DFT results

[r2SCAN+D3(BJ)] Ba2IBr3 [P-4m2]: volume = 40.1 Å³/atom
[MACE-MPA-0 (machine-learned potential)] Zn4RhCu [I4/mmm]: lowest optical phonon at the zone centre (negative if imaginary) = 44.75 cm⁻¹
[PBEsol] ScRhCuAu [Pmmm] (remark: without LO-TO splitting): highest zone-center phonon frequency = 244 cm-1
[r2SCAN] ZnBiS2Cl [C2/m]: volume = 21.8 Å³/atom
[PBEsol] MgLaAl2 [P4/mmm]: elastic constant C33 = 112.9 GPa, elastic constant C44 = 51.06 GPa, Poisson's ratio (Hill average) = 0.201, longitudinal speed of sound in a polycrystal = 5.380 km/s, transverse speed of sound in a polycrystal = 3.290 km/s, elastic Debye temperature = 380.1 K
[PBEsol] CsMgBiBr6 [P312]: volume = 39.4 Å³/atom
[r2SCAN+rVV10+SOC] MgCd2ZnTe4 [R3m]: hole mass (harmonic mean over directions) = 0.231 m_e
[AFQMC] BaHOBr [P63mc]: cohesive energy = 4.302 eV/atom